First-principles data

Within ωB97M-V/SMD//B3LYP-D4, the aqueous oxidation of the Si-Si bond of SiH(SiH3)2-SiH3 (a cluster model of silicon) by ClO⁻ (3 further explicit waters, etchant at 1 mol/L, one-step oxidation) (remark: this method missed its lab check) is found to have a ΔG$_{RC}$ relative to isolated reactants (T = 25 °C) of 36.9 kJ/mol, a Gibbs energy of the transition state relative to the separated reactants (2 Si-O bonds form, Si-Si breaks and O-Cl breaks, 25 °C) of 55.6 kJ/mol and a Gibbs energy ΔG of the post-reactive complex relative to the reactants at infinite separation (25 °C) of -444.7 kJ/mol. the aqueous cleavage of the Si-N bond of Si(OH)-NH at a corner of the cage Si4(NH)6, whose other corners bear H (a cluster model of silicon nitride) by acid hydrolysis with H3O⁺ (3 further explicit waters, etchant at 1 mol/L, associative path) was studied in ωB97M-V/C-PCM//B3LYP-D4 (remark: this method missed its lab check), where its ΔG$_{RC}$ relative to isolated reactants (T = 25 °C) equals -22.9 kJ/mol, its ΔG‡(TS1) vs. separated reactants (Si–O formation, 25 °C) equals 2.0 kJ/mol, its free energy of the adduct intermediate relative to the isolated reactants at 25 °C equals -18.4 kJ/mol and its Gibbs energy ΔG of the post-reactive complex relative to the reactants at infinite separation (25 °C) equals -130.1 kJ/mol. Si–O scission in SiO$_2$ by F⁻(aq) with NH$_4$⁺(aq) (cluster model: Si(OSiH$_3$)F$_2$-OSiH$_3$) (1 M pre-complexed etchant, +3 explicit H2O, associative route) was studied in r2SCAN-D4/SMD//B3LYP-D4 (remark: this method missed its lab check), where its ΔG$_{RC}$ relative to isolated reactants (T = 25 °C) equals 14.0 kJ/mol, its free-energy difference at 25 °C (first intermediate, an adduct, minus separated reactants) equals -6.8 kJ/mol, its Gibbs energy of the Si–O bond-forming transition state (TS2) at 25 °C measured from the reactants at infinite separation equals 18.1 kJ/mol, its Gibbs free energy change from the separated reactants to the second intermediate, an adduct, at 25 °C equals 3.3 kJ/mol, its Gibbs energy ΔG of transition state 3 (involving 3 hydrogen transfers) at 25 °C referenced to the reactants at infinite separation equals 28.8 kJ/mol and its relative free energy ΔG of the adduct INT3 at 25 °C with the separated reactants as reference equals 27.6 kJ/mol. Si–Si bond cleavage by water in the Si cluster model SiH$_2$(OH)-SiF$_3$ in the aqueous phase (associative route in pure H₂O, 3 explicit waters in addition to the reactants) was studied in DLPNO-CCSD(T)/CBS//B3LYP-D4 plus ωB97M-V/SMD solvation (remark: this method missed its lab check), where its ΔG$_{RC}$ relative to isolated reactants (T = 25 °C) equals 18.1 kJ/mol, its free-energy difference at 25 °C (first intermediate, an adduct, minus separated reactants) equals 32.9 kJ/mol, its Gibbs free energy change from the separated reactants to the second intermediate, an adduct, at 25 °C equals 65.0 kJ/mol, its relative Gibbs energy of IM3 at 25 °C (bond broken, new group bound to the center, separated reactants = 0) equals 52.1 kJ/mol and its Gibbs energy ΔG of the post-reactive complex relative to the reactants at infinite separation (25 °C) equals -93.5 kJ/mol.